First-principles data

According to r2SCAN+rVV10, the reaction Mo(NMe2)4 → C8H23MoN4* + H* (by C-H scission; Mo(NMe2)4 = tetrakis(dimethylamido)molybdenum) at a full inhibitor layer of acetic acid (bound by AcOH → C2H3O2* + ½ H2; 7.4 per nm²), less one molecule per cell, on bare tungsten(110) (surface cell area 1.48 nm²) (remark: an unconfirmed saddle; the inhibitors move aside, over an unknown barrier) has a Bader charge of the reacting W atom at the transition state of 0.21 e, a Bader charge of the reacting C atom at the transition state of 0.53 e and a Bader charge of the reacting H atom at the transition state of -0.30 e.